DFT results

PBEsol ΔSCF on r2SCAN+rVV10 geometries run on amorphous HfO2 with 6.7 OH groups/nm², surface Hf atom (bonded to 6 O, and to O of the adsorbate; 3.3 Å below the adsorbate-free surface's top heavy atom) beside intact adsorbed benzaldehyde, coverage 0.84 per nm² (remark: its lab check passed, but had no case like this; one small patch, and a learned potential made the glass; less sure for a transition metal in a compound) finished: Hf 4f7/2 binding energy shift relative to the substrate peak = 0.25 eV